First-principles data

At the r2SCAN level, the (11-20) face of LuCuO2 in No. 166 (3.4 Å film) shows a specific surface energy of 0.97 J/m^2.
According to MS-PBEl, the (001) face of YbAuIn2 in No. 63 (11.3 Å film) (remark: doubtful: it includes the strain energy of another functional's geometry) has a specific surface energy of 0.98 J/m^2.
According to PBEsol, the (110) surface of NbNiSn in F-43m (8.4 Å film) has a specific surface energy of 1.59 J/m^2.
At the r2SCAN level, the (101) face of VNi8 in No. 139 (9.4 Å film) (remark: doubtful) shows a specific surface energy of 2.77 J/m^2.
According to vdW-DF-cx, the (001) face of FePd2Ni6 in No. 12 (10.8 Å film) (remark: doubtful: it includes the strain energy of another functional's geometry) has a specific surface energy of 2.44 J/m^2.
At the r2SCAN level, the (110) face of Mg4AgIn5 in No. 123 (6.8 Å film) shows a specific surface energy of 0.64 J/m^2.
According to PBEsol, the (001) face of scheelite-type ErCrO4 (5.6 Å film) has a specific surface energy of 0.59 J/m^2.
At the BEEF-vdW level, the (001) surface of HfAs in Cmcm (17.5 Å film) shows a specific surface energy of 1.82 J/m^2.